DFT results

## Ge5Te6Cl8 (space group P-3)
r2SCAN+rVV10 results
difference in reflectivity between polarization directions at a wavelength of 555 nm: 9 points

## Li2Ca6Sc4O11 (space group P-3m1)
r2SCAN results
difference in reflectivity between polarization directions at a wavelength of 555 nm: 7 points

## CaHfZrN3 (space group P-3m1)
r2SCAN results
difference in reflectivity between polarization directions at a wavelength of 555 nm: 15 points

## Cu5S2Cl3 (space group P3m1)
r2SCAN results
difference in reflectivity between polarization directions at a wavelength of 555 nm: 1 points

## BaBiF (space group P4/nmm)
r2SCAN+rVV10 results
difference in reflectivity between polarization directions at a wavelength of 555 nm: 58 points

## Sr3Bi2Br2 (space group P4/nmm)
r2SCAN+rVV10 results
difference in reflectivity between polarization directions at a wavelength of 555 nm: 13 points

## CaTm5MgS8 (space group Immm), wavelength: 555, thickness: 200
PBEsol results
difference in reflectivity between polarization directions at a wavelength of 555 nm: 5 points

## CaY4BiSe4 (space group I4/m)
r2SCAN+rVV10 results
difference in reflectivity between polarization directions at a wavelength of 555 nm: 5 points

## K2HfTe2Cl (space group P-3m1), wavelength: 555, thickness: 200
PBEsol results
difference in reflectivity between polarization directions at a wavelength of 555 nm: 18 points

## Pr2Sc3S6 (space group C2/m)
r2SCAN results
difference in reflectivity between polarization directions at a wavelength of 555 nm: 4 points

## Ti2O2N (space group Immm)
r2SCAN results
difference in reflectivity between polarization directions at a wavelength of 555 nm: 34 points

## Lu5Zr2TiN8 (space group C2/m), wavelength: 555, thickness: 200
PBEsol results
difference in reflectivity between polarization directions at a wavelength of 555 nm: 1 points

## Sm4TaN5 (space group C2/m)
r2SCAN results
difference in reflectivity between polarization directions at a wavelength of 555 nm: 7 points

## KBa2HfTe5 (space group Cmcm)
r2SCAN+rVV10 results
difference in reflectivity between polarization directions at a wavelength of 555 nm: 12 points

## LiZr3N4 (space group Pm-3m)
r2SCAN results
difference in reflectivity between polarization directions at a wavelength of 555 nm: 0 points

## CaLu3CO3 (space group Pmmm)
r2SCAN results
difference in reflectivity between polarization directions at a wavelength of 555 nm: 11 points